First-principles data

1. atomic O adsorbed on Ir(111) precovered with 1.2 (MeCp) per nm², 1.61 nm² cell: optB88-vdW//rev-vdW-DF2 (remark: the same calculation in rev-vdW-DF2 missed its lab check on clean surfaces) formation energy referenced to gas-phase H₂O and H₂ 0.39 eV
2. a-Al₂O₃/a-InGa₃Zn₂O₈ stack, In atom (bonded to 5 O at 2.04 to 2.30 Å; 2.8 Å from the defect's centre; 2.4 Å into the amorphous InGa3Zn2O8 from the interface) at an O vacancy with added 2 H (charge +2; 0.9 Å into the amorphous InGa3Zn2O8 from the interface) in a stack: HSE06 ΔSCF (remark: atoms' shifts narrowly missed their lab check; one small model of the interface; includes a wider rearrangement of the stack) In 3d core-electron binding energy shift (ΔCEBE), zeroed at the interior average of the amorphous InGa₃Zn₂O₈ film without the defect 0.36 eV
3. β-Si3N4(0001) with 6.0 NH2 and 6.0 NH per nm²: HSE06 ΔSCF on r2SCAN+rVV10 geometries (remark: its lab check passed, but had no case like this) bulk-like Si 2p3/2 binding energy at about 4 Å depth (vacuum-level reference, calibrated using one measured line) 104.68 eV, bulk-like N 1s binding energy at about 4 Å depth (vacuum-level reference, calibrated using one measured line) 400.44 eV
4. MoO(NH₃)Cl₃* decomposition to MoO(NH₂)Cl₃* + H* over Mo/N-terminated β-Mo₂N(001): RPBE//rev-vdW-DF2 (remark: this method puts whole depositions too far uphill) reaction energy relative to isolated adsorbed species, without coadsorbate interactions -0.09 eV
5. ferroelectric LiTaO₃, Cl incorporated on the O sublattice: DD-RSH-CAM (remark: this method missed its lab check) (0/+1) donor level above the valence band 5.87 eV, (0/+1) donor level below the conduction band 0.75 eV
6. substitution of NH₃ for H₂O in aqueous [Hg(H₂O)₆]²⁺ to form [Hg(NH₃)(H₂O)₅]²⁺: LC-ωPBE-D3(BJ)/SMD//B3LYP-D4 with no outer waters (remark: the same calculation in ωB97M-V/SMD missed its lab check; the method's mean absolute error on like measurements is 8.8 log units) log K for binding at 25 °C 11.4
7. ordered Hf₀.₅Zr₀.₅O₂ [#7], Mg incorporated on the Hf sublattice, an ordered alloy, in its lowest form at each charge: r²SCAN (remark: the supercell may bias an open shell's anisotropy; not checked against measurements) lowest principal value of the force dipole tensor at defect charge q = -1, Fermi level at the top of the valence band (positive when it dilates the crystal) -3.0 eV, median eigenvalue of P_ij for q = -1 and E_F = E_v (positive = lattice expansion) 2.8 eV, largest elastic dipole eigenvalue at charge -1, Fermi energy at the valence-band maximum (positive if the lattice expands) 5.0 eV
8. isolated neutral P–Rh atom pair, lowest electronic state found, head-on collision, by centre-of-mass energy: scalar-relativistic CCSD(T) (remark: not checked against measurements) distance of closest approach at 1 eV 1.585 Å, distance of closest approach at 3 eV 1.528 Å, distance of closest approach at 10 eV 1.402 Å, distance of closest approach at 30 eV 1.227 Å, distance of closest approach at 100 eV 0.997 Å, distance of closest approach at 300 eV 0.777 Å